Formula  Symmetry  Case  Functional  Integrated spin magnetization in the atom's Voronoi volume [electrons]
silicon  -  point defect Zn(Si), charge -1, spin 1/2, about Cs symmetry, nucleus: Si with 3 Si at 2.34 to 2.35 Å and 1 Zn at 2.50 Å, with the most spin  PBEsol on HSE06 geometries  0.202
4H-silicon carbide  -  point defect Co(Si), 4H polytype, charge -2, spin 3/2, on the hexagonal site of Si, about C3v symmetry, nucleus: Si with 4 C at 1.83 to 1.90 Å, 3.07 Å from the atom with the most spin, mean of 3 alike  r²SCAN on HSE06 geometries  0.016
monoclinic HfO2  P21/c  vacancy of O next to interstitial H, charge -2, spin 1/2, on the O site with 4 Hf at a mean 2.20 Å, about C1 symmetry, nucleus: Hf with 6 O at 2.09 to 2.27 Å, with the most spin  PBEsol on HSE06 geometries  0.216